Computed values

crystal & symmetry & case & theory & remark & result \\
\hline
GeSi3O8 & P3 & -1.6% uniaxial strain along [0001] & rigid-ion Morse (force field) & - & strain energy E_s 2.576 meV/atom; longitudinal stress in uniaxial tension (+) or compression (−) -2.917 GPa \\
Sn4CuAu3 & P-3m1 & +2% biaxial strain in the (0001) plane & PET-OMat-S (machine-learned potential) & - & strain energy E_s 6.453 meV/atom; mean in-plane stress σ_∥ (positive = tensile) 2.256 GPa \\
Ga2AlAs3 & P-4m2 & +1.5% biaxial strain in the (110) plane & PET-MAD-S 1.6 (machine-learned potential) & - & strain energy E_s 3.339 meV/atom; mean in-plane stress σ_∥ (positive = tensile) 1.528 GPa \\
rhombohedral PdCo3 & R-3m & biaxially strained by -0.75% in the (0001) plane & MEAM (force field) & - & strain energy E_s 1.598 meV/atom; mean in-plane stress σ_∥ (positive = tensile) -2.861 GPa \\
trigonal Se (selenium) & P3121 & biaxially strained by +2% in the (0001) plane & PET-MAD-S 1.6+D3(BJ) (machine-learned potential) & doubtful: it relaxed to a cell whose proportions differ from the given one's by over 8% & strain energy E_s 1.069 meV/atom; mean in-plane stress σ_∥ (positive = tensile) 0.286 GPa \\
monoclinic FeCo3Ni & Cm & -2.25% biaxial (001) strain at constant perpendicular cell length & PET-OMat-S (machine-learned potential) & - & strain energy E_s 10.48 meV/atom; mean in-plane stress σ_∥ (positive = tensile) -4.151 GPa \\
monoclinic Al4SbPAs2 & Pm & uniaxial strain ε = -0.75% along [001] & GFN1-xTB (tight binding) & - & strain energy E_s 0.262 meV/atom; longitudinal stress in uniaxial tension (+) or compression (−) -0.536 GPa \\
orthorhombic La3NbO7 & Cmcm & -3.6% biaxial (001) strain at constant perpendicular cell length & PET-OMat-S (machine-learned potential) & - & strain energy E_s 37.99 meV/atom; mean in-plane stress σ_∥ (positive = tensile) -12.09 GPa \\
trigonal ordered Sn0.25Si0.25Ge0.5 & P3m1 & uniaxial strain ε = +1.2% along [11-20] & PET-MAD-S 1.6+D3(BJ) (machine-learned potential) & - & strain energy E_s 0.928 meV/atom; longitudinal stress in uniaxial tension (+) or compression (−) 1.006 GPa \\
cubic ordered Ge2.5Si0.5N4 & F-43m & +1.5% uniaxial deformation along [001], cell otherwise fixed & PET-MAD-S 1.6 (machine-learned potential) & - & strain energy E_s 2.722 meV/atom; longitudinal stress in uniaxial tension (+) or compression (−) 5.945 GPa \\
cubic ordered Sn0.25Si0.75C & P-43m & uniaxial strain ε = -3.6% along [111] & GFN1-xTB (tight binding) & - & strain energy E_s 17.54 meV/atom; longitudinal stress in uniaxial tension (+) or compression (−) -13.45 GPa \\
monoclinic ordered Ge1.5Si1.5N4 & C2 & uniaxial strain ε = -2% along [001] & PET-OMAD-S (machine-learned potential) & - & strain energy E_s 2.559 meV/atom; longitudinal stress in uniaxial tension (+) or compression (−) -3.803 GPa \\
orthorhombic HfNiSi2 & Pmn21 & +1.5% uniaxial deformation along [100], cell otherwise fixed & MACE-MPA-0 (machine-learned potential) & - & strain energy E_s 2.363 meV/atom; longitudinal stress in uniaxial tension (+) or compression (−) 3.496 GPa \\
trigonal LaLuO3 (lanthanum lutetium oxide) & P3m1 & uniaxial strain ε = -0.75% along [11-20] & PET-OMat-S (machine-learned potential) & - & strain energy E_s -0.101 meV/atom; longitudinal stress in uniaxial tension (+) or compression (−) 0.281 GPa \\
Ta4WVC6 & P3m1 & -3.6% biaxial strain in the (0001) plane, other dimensions held & PET-MAD-S 1.6 (machine-learned potential) & - & strain energy E_s 57.99 meV/atom; mean in-plane stress σ_∥ (positive = tensile) -26.95 GPa \\
trigonal ordered Sn0.125Ge0.25Si0.625 & P3m1 & biaxially strained by -0.8% in the (0001) plane & PET-OMat-S (machine-learned potential) & - & strain energy E_s 1.437 meV/atom; mean in-plane stress σ_∥ (positive = tensile) -1.277 GPa \\
Mn3Co6Ga2Sn & P-3m1 & -3.6% uniaxial strain along [0001], other dimensions held & PBEsol & doubtful & strain energy E_s 20.88 meV/atom \\
rhombohedral ordered Mg0.625Zn0.375O & R3m & biaxially strained by -1% in the (0001) plane & SevenNet-0 (machine-learned potential) & - & strain energy E_s 2.093 meV/atom; mean in-plane stress σ_∥ (positive = tensile) -3.439 GPa \\
tetragonal K2TaNbO6 & P4mm & uniaxial strain ε = -1.5% along [100] & PBE & - & strain energy E_s 3.027 meV/atom; longitudinal stress in uniaxial tension (+) or compression (−) -4.721 GPa \\
domeykite (tricopper arsenide) & - & -2.25% uniaxial deformation along [001], cell otherwise fixed & PET-OMAD-S (machine-learned potential) & - & strain energy E_s 3.560 meV/atom; longitudinal stress in uniaxial tension (+) or compression (−) -3.865 GPa \\
orthorhombic FeNiB2 & Pmc21 & uniaxial strain ε = -2.25% along [100] & SevenNet-l3i5 (machine-learned potential) & - & strain energy E_s 2.268 meV/atom; longitudinal stress in uniaxial tension (+) or compression (−) -3.898 GPa \\
CuPt-ordered InGaSb2 & R3m & -1% uniaxial strain along [11-20] & AM05 & doubtful: it includes the strain energy of another functional's geometry & strain energy E_s 1.001 meV/atom \\
InBP2 & P3m1 & +3% uniaxial strain along [0001] & MACE-MPA-0 (machine-learned potential) & - & strain energy E_s 4.236 meV/atom; longitudinal stress in uniaxial tension (+) or compression (−) 2.137 GPa \\
tetragonal strontium hafnate & - & biaxially strained by -1.5% in the (001) plane & PBEsol & - & strain energy E_s 5.999 meV/atom; mean in-plane stress σ_∥ (positive = tensile) -4.880 GPa \\
Ti5Mo2C3N4 & Imm2 & +3% biaxial strain in the (100) plane & PET-OMAD-S (machine-learned potential) & - & strain energy E_s 27.84 meV/atom; mean in-plane stress σ_∥ (positive = tensile) 14.77 GPa \\
rhombohedral Hf2Ti2NbN5 & R3m & biaxially strained by -0.5% in the (0001) plane & PET-OMat-S (machine-learned potential) & - & strain energy E_s 0.674 meV/atom; mean in-plane stress σ_∥ (positive = tensile) -2.047 GPa \\
tetragonal ordered Rb0.5K0.5Cl & P4/mmm & -2.4% uniaxial deformation along [001], cell otherwise fixed & PBE+SOC & - & strain energy E_s 2.514 meV/atom; longitudinal stress in uniaxial tension (+) or compression (−) -1.155 GPa \\
monoclinic Zr2TaTiSi4 & Pm & +3% uniaxial deformation along [100], cell otherwise fixed & PET-OMat-S (machine-learned potential) & - & strain energy E_s 13.05 meV/atom; longitudinal stress in uniaxial tension (+) or compression (−) 8.095 GPa \\
orthorhombic BaPbZr2O6 & Pmm2 & biaxially strained by +3% in the (001) plane & LDA & - & strain energy E_s 22.46 meV/atom; mean in-plane stress σ_∥ (positive = tensile) 8.336 GPa \\
orthorhombic PtNiGe2 & Pmc21 & biaxially strained by -0.8% in the (001) plane & PET-OMat-S (machine-learned potential) & - & strain energy E_s 0.763 meV/atom; mean in-plane stress σ_∥ (positive = tensile) -1.012 GPa \\
SiP2O7 & P63/m & +2% biaxial strain in the (0001) plane & PET-OMAD-S (machine-learned potential) & - & strain energy E_s 4.166 meV/atom; mean in-plane stress σ_∥ (positive = tensile) 2.772 GPa \\
trigonal Mn6O & P-31m & uniaxial strain ε = +1% along [0001] & CHGNet 0.3.0 (machine-learned potential) & doubtful: it relaxed to a cell whose proportions differ from the given one's by over 8% & strain energy E_s 0.763 meV/atom; longitudinal stress in uniaxial tension (+) or compression (−) 2.374 GPa \\